{"formula": "SnCSi6", "sg": "P-42m", "case": "-1% biaxial strain in the (001) plane", "xc": "SevenNet-l3i5 (machine-learned potential)", "energy relative to the unstrained cell [meV/atom]": 1.347, "mean in-plane stress, positive in tension [GPa]": -1.129}
{"formula": "hafnium zirconium niobium nitride HfZrNbN3", "sg": "I4mm", "case": "+2% biaxial strain in the (001) plane", "xc": "PET-MAD-S 1.6 (machine-learned potential)", "energy relative to the unstrained cell [meV/atom]": 15.62, "mean in-plane stress, positive in tension [GPa]": 10.24}
{"formula": "HfTeF2", "sg": "P4/mmm", "case": "+2% biaxial strain in the (001) plane, other dimensions held", "xc": "PET-MAD-S 1.6 (machine-learned potential)", "energy relative to the unstrained cell [meV/atom]": 13.03, "mean in-plane stress, positive in tension [GPa]": 4.137}
{"formula": "palmierite-type V2Sr3O8", "case": "+2.4% uniaxial strain along [0001]", "xc": "GGA-PBEsol", "energy relative to the unstrained cell [meV/atom]": 3.653, "uniaxial stress, positive in tension [GPa]": 3.593}
{"formula": "ZnSiO3", "sg": "C2/m", "case": "+3% uniaxial strain along [010], other dimensions held", "xc": "DFT-LDA", "energy relative to the unstrained cell [meV/atom]": 9.430, "uniaxial stress, positive in tension [GPa]": 10.62}
{"formula": "intermetallic Ti3Al5", "sg": "Pmmm", "case": "-1% uniaxial strain along [100]", "xc": "SevenNet-l3i5 (machine-learned potential)", "energy relative to the unstrained cell [meV/atom]": 0.413, "uniaxial stress, positive in tension [GPa]": -0.801}
{"formula": "tungsten molybdenum telluride WMoTe4", "case": "freestanding sheet, +2% biaxial strain in its plane", "xc": "PET-OMAD-S (machine-learned potential)", "energy relative to the unstrained cell [meV/atom]": 8.418, "mean in-plane stress, positive in tension [N/m]": 1.852}
{"formula": "Zn2SSe", "sg": "P3m1", "case": "+4.5% biaxial strain in the (0001) plane", "xc": "GGA-PBEsol", "energy relative to the unstrained cell [meV/atom]": 33.33, "mean in-plane stress, positive in tension [GPa]": 5.504}
{"formula": "hafnium zirconium oxide HfZrO4", "sg": "Pc", "case": "+2% biaxial strain in the (100) plane, other dimensions held", "xc": "DFT-LDA", "remark": "doubtful", "energy relative to the unstrained cell [meV/atom]": 13.21}
{"formula": "indium gallium aluminum oxide InGa2AlO6", "sg": "Cm", "case": "-1.6% biaxial strain in the (001) plane", "xc": "SevenNet-l3i5 (machine-learned potential)", "energy relative to the unstrained cell [meV/atom]": 4.088, "mean in-plane stress, positive in tension [GPa]": -3.381}
{"formula": "Ge2SiC", "sg": "P3m1", "case": "+3% biaxial strain in the (0001) plane, other dimensions held", "xc": "PET-MAD-S 1.6 (machine-learned potential)", "energy relative to the unstrained cell [meV/atom]": 20.02, "mean in-plane stress, positive in tension [GPa]": 6.068}
{"formula": "Zn8S5Se3", "sg": "P3m1", "case": "+1% biaxial strain in the (0001) plane", "xc": "GGA-PBEsol", "energy relative to the unstrained cell [meV/atom]": 1.614, "mean in-plane stress, positive in tension [GPa]": 1.424}
{"formula": "lutetium tantalum oxide LuTa3O9", "sg": "P21/m", "case": "-0.75% biaxial strain in the (100) plane", "xc": "GGA-PBEsol", "energy relative to the unstrained cell [meV/atom]": 1.503, "mean in-plane stress, positive in tension [GPa]": -2.345}
{"formula": "iron selenide FeSe", "case": "freestanding sheet, +1.5% biaxial strain in its plane", "xc": "PET-OMat-S (machine-learned potential)", "energy relative to the unstrained cell [meV/atom]": 2.902, "mean in-plane stress, positive in tension [N/m]": 0.862}
{"formula": "chalcopyrite CuInSe2", "sg": "I-42d", "case": "+0.5% biaxial strain in the (110) plane", "xc": "GGA-PBE", "energy relative to the unstrained cell [meV/atom]": 0.327, "mean in-plane stress, positive in tension [GPa]": 0.465}
{"formula": "W4SSe7", "sg": "P3m1", "case": "+1.2% uniaxial strain along [1-100]", "xc": "PBE+D3(BJ)", "energy relative to the unstrained cell [meV/atom]": 1.640, "uniaxial stress, positive in tension [GPa]": 2.288}
{"formula": "strontium hafnium titanium oxide Sr3HfTi2O9", "sg": "P4/mmm", "case": "-1% biaxial strain in the (100) plane", "xc": "r²SCAN", "energy relative to the unstrained cell [meV/atom]": 3.505, "mean in-plane stress, positive in tension [GPa]": -4.277}
{"formula": "tantalum niobium nitride Ta2Nb3N5", "sg": "P-6m2", "case": "-0.8% biaxial strain in the (0001) plane", "xc": "PET-OMat-S (machine-learned potential)", "energy relative to the unstrained cell [meV/atom]": 3.440, "mean in-plane stress, positive in tension [GPa]": -6.258}
{"formula": "gallium aluminum nitride Ga2AlN3", "sg": "Imm2", "case": "+2% uniaxial strain along [010], other dimensions held", "xc": "PET-OMat-S (machine-learned potential)", "energy relative to the unstrained cell [meV/atom]": 4.988, "uniaxial stress, positive in tension [GPa]": 6.836}
{"formula": "ScGaAl2O6", "sg": "R3", "case": "+0.5% uniaxial strain along [0001]", "xc": "MACE-MPA-0 (machine-learned potential)", "energy relative to the unstrained cell [meV/atom]": 0.187, "uniaxial stress, positive in tension [GPa]": 1.225}
{"formula": "cadmium zinc telluride CdZnTe2", "sg": "R3m", "case": "-4.5% biaxial strain in the (0001) plane", "xc": "bond-order (force field)", "energy relative to the unstrained cell [meV/atom]": 28.73, "mean in-plane stress, positive in tension [GPa]": -3.696}
{"formula": "sodium titanium molybdenum oxide Na2TiMoO6", "sg": "R3", "case": "+1.5% biaxial strain in the (0001) plane", "xc": "GGA-PBEsol", "energy relative to the unstrained cell [meV/atom]": 3.640, "mean in-plane stress, positive in tension [GPa]": 3.604}
{"formula": "osmium germanide OsGe", "sg": "P213", "case": "+0.8% biaxial strain in the (111) plane", "xc": "GGA-PBE", "energy relative to the unstrained cell [meV/atom]": 2.331, "mean in-plane stress, positive in tension [GPa]": 3.031}
{"formula": "GeSi5N8", "sg": "Pm", "case": "-3% biaxial strain in the (010) plane", "xc": "PET-OMAD-S (machine-learned potential)", "energy relative to the unstrained cell [meV/atom]": 30.76, "mean in-plane stress, positive in tension [GPa]": -15.52}
{"formula": "zinc-blende CdS", "sg": "F-43m", "case": "+1.5% shear strain between [001] and [110]", "xc": "PBE+D3", "energy relative to the unstrained cell [meV/atom]": 0.457, "shear stress [GPa]": 0.369}
{"formula": "intermetallic Ni6GaBi", "sg": "Pmm2", "case": "+1.5% biaxial strain in the (010) plane", "xc": "GGA-PBE", "energy relative to the unstrained cell [meV/atom]": 3.743, "mean in-plane stress, positive in tension [GPa]": 3.351}
{"formula": "gallium aluminum arsenide Ga2AlAs3", "sg": "P3m1", "case": "+1.5% biaxial strain in the (0001) plane", "xc": "PET-OMAD-S+D3(BJ) (machine-learned potential)", "energy relative to the unstrained cell [meV/atom]": 4.641, "mean in-plane stress, positive in tension [GPa]": 2.202}
{"formula": "In4TeSeS2", "sg": "Pm", "case": "-2.25% biaxial strain in the (001) plane", "xc": "MACE-MPA-0 (machine-learned potential)", "remark": "doubtful: it relaxed to a cell whose proportions differ from the given one's by over 8%", "energy relative to the unstrained cell [meV/atom]": 3.666, "mean in-plane stress, positive in tension [GPa]": -0.960}
{"formula": "tungsten molybdenum chromium nitride W2MoCrN4", "sg": "P-3m1", "case": "-3% uniaxial strain along [0001], other dimensions held", "xc": "GGA-PBEsol", "remark": "doubtful", "energy relative to the unstrained cell [meV/atom]": 22.67, "uniaxial stress, positive in tension [GPa]": -26.50}
{"formula": "GeY2Sb2Te7", "sg": "P3m1", "case": "+1.5% biaxial strain in the (0001) plane", "xc": "DFT-LDA", "energy relative to the unstrained cell [meV/atom]": 3.395, "mean in-plane stress, positive in tension [GPa]": 1.164}
{"formula": "WSSe", "sg": "P-6m2", "case": "-3% biaxial strain in the (0001) plane, other dimensions held", "xc": "PBE+D3(BJ)", "energy relative to the unstrained cell [meV/atom]": 30.20, "mean in-plane stress, positive in tension [GPa]": -9.222}
{"formula": "NbMnCoAl", "sg": "F-43m", "case": "-1.5% biaxial strain in the (001) plane, other dimensions held", "xc": "PW91", "energy relative to the unstrained cell [meV/atom]": 9.430, "mean in-plane stress, positive in tension [GPa]": -7.682}